Simulation summary

| Formula | Space group | Functional | Real part of the dielectric function at 633 nm | ε″(633 nm) |
|---|---|---|---|---|
| orthorhombic La2Ru3Ge5 | Ibam, orthorhombic | r2SCAN meta-GGA | 6.8 | 18 |
| Ca4Ag3Sn | R-3m | r2SCAN meta-GGA | -7.9 | 7.3 |